Formula; Symmetry; Method; Result
KCo(CO3)2; R-3; r2SCAN+U; "V_avg (vs. Li, lower cutoff 1.5 V) 3.03 V; specific capacity for lithium down to 1.5 V 369 mAh/g; relative volume change upon reaction with lithium down to 1.5 V 26 %; fraction of the capacity that full reduction of Co could account for 100 %"
CoCO3; R-3c; r2SCAN+U; "V_avg (vs. Li, lower cutoff 1.5 V) 2.49 V; specific capacity for lithium down to 1.5 V 451 mAh/g; relative volume change upon reaction with lithium down to 1.5 V 47 %; fraction of the capacity that full reduction of Co could account for 100 %"
ZrSnF8; P4_2/m; r2SCAN meta-GGA; "V_avg (vs. Li, lower cutoff 1.5 V) 2.61 V; specific capacity for lithium down to 1.5 V 444 mAh/g; relative volume change upon reaction with lithium down to 1.5 V -11 %"
Co4B6O13; I-43m; r2SCAN+U; "V_avg (vs. Li, lower cutoff 1.5 V) 2.33 V; specific capacity for lithium down to 1.5 V 422 mAh/g; relative volume change upon reaction with lithium down to 1.5 V 18 %; fraction of the capacity that full reduction of Co could account for 100 %"
MgCrF6; R-3; r2SCAN+U; "V_avg (vs. Li, lower cutoff 1.5 V) 3.02 V; specific capacity for lithium down to 1.5 V 563 mAh/g; relative volume change upon reaction with lithium down to 1.5 V 13 %"
BeMnF6; C2; r2SCAN meta-GGA; "V_avg (vs. Li, lower cutoff 1.5 V) 3.15 V; specific capacity for lithium down to 1.5 V 602 mAh/g; relative volume change upon reaction with lithium down to 1.5 V 24 %"
HfSnF8; Cmmm; r2SCAN meta-GGA; "V_avg (vs. Li, lower cutoff 1.5 V) 3.17 V; specific capacity for lithium down to 1.5 V 239 mAh/g; relative volume change upon reaction with lithium down to 1.5 V 24 %"
Ca2FeO4; Cmce; r2SCAN meta-GGA; "V_avg (vs. Li, lower cutoff 1.5 V) 1.97 V; specific capacity for lithium down to 1.5 V 335 mAh/g; relative volume change upon reaction with lithium down to 1.5 V 32 %; fraction of the capacity that full reduction of Fe could account for 100 %"
Fe2MoO4; C2/m; r2SCAN+U; "V_avg (vs. Li, lower cutoff 1.5 V) 1.89 V; specific capacity for lithium down to 1.5 V 296 mAh/g; relative volume change upon reaction with lithium down to 1.5 V 31 %; fraction of the capacity that full reduction of Fe could account for 67 %"
PbHfF8; I-4m2; r2SCAN meta-GGA; "V_avg (vs. Li, lower cutoff 1.5 V) 3.87 V; specific capacity for lithium down to 1.5 V 199 mAh/g; relative volume change upon reaction with lithium down to 1.5 V 26 %"
Al3Sn2F17; C2/m; r2SCAN meta-GGA; "V_avg (vs. Li, lower cutoff 1.5 V) 3.15 V; specific capacity for lithium down to 1.5 V 334 mAh/g; relative volume change upon reaction with lithium down to 1.5 V 34 %"
Sn2(PO4)Cl; Cmcm; r2SCAN+rVV10; "V_avg (vs. Li, lower cutoff 1.5 V) 2.52 V; specific capacity for lithium down to 1.5 V 291 mAh/g; relative volume change upon reaction with lithium down to 1.5 V 28 %; fraction of the capacity that full reduction of Sn could account for 100 %"
NaCo(CO3)2; R-3; r2SCAN+U; "V_avg (vs. Li, lower cutoff 1.5 V) 2.97 V; specific capacity for lithium down to 1.5 V 398 mAh/g; relative volume change upon reaction with lithium down to 1.5 V 38 %; fraction of the capacity that full reduction of Co could account for 100 %"